Calculated properties

Formula & Case & Method & Spin population summed over all Be atoms [electrons] & Spin population summed over all Ga atoms [electrons] & Spin population summed over all Mg atoms [electrons] & Spin population summed over all N atoms [electrons] \\
\hline
alpha-gallium nitride & Mg$_{\mathrm{Ga}}$-Be$_{\mathrm{Ga}}$ associate, defect charge -1, electron spin 1/2, point symmetry ~C1 & PBEsol on HSE06 geometries & 0.00 & 0.01 & 0.02 & 0.97 \\